Computed values

CaLa2Ni4In2 [No. 12] was studied in r2SCAN, where its 5d orbital population per La atom (occupied states) equals 2.4, its La 5d-band center vs. EF (occupied states) equals -2.02 eV, its 4f orbital population per La atom (occupied states) equals 0.2, its La 4f-band center vs. EF (occupied states) equals -1.45 eV, its 3d orbital population per Ni atom (occupied states) equals 8.9 and its Ni 3d-band center vs. EF (occupied states) equals -1.64 eV.